Calculated properties

[a learned potential (on structures that it relaxed and DFT didn't)] zinc orthostannate [P4₁22], ion: O, by: vacancy, directions: 3: migration barrier for O by vacancies in all three directions, by a learned potential = 1.71 eV
[a learned potential (on structures that it relaxed and DFT didn't)] magnesium tantalate [P4₂/mnm], ion: O, by: vacancy, directions: 3: migration barrier for O by vacancies in all three directions, by a learned potential = 1.48 eV